First-principles data

When a surface Cu atom (bonded to 9 Cu, and to Al of the adsorbate; level with the adsorbate-free surface's top heavy atom; one of 3 alike) beside intact adsorbed Al2Cl6 on pristine Cu(111) (surface concentration Γ = 1.14 nm⁻²) is calculated with RPBE ΔSCF on r²SCAN+rVV10 geometries (remark: its lab check passed, but had no case like this; partly dissociated, with a bond stretched by over 18%; at best metastable, as a reacted form is lower), the core-level Cu 2p3/2 binding energy (from the Fermi level, calibrated to one measured line) is 932.79 eV and the core-level Cu 2p3/2 binding-energy shift (relative to the substrate's own line) is -0.02 eV.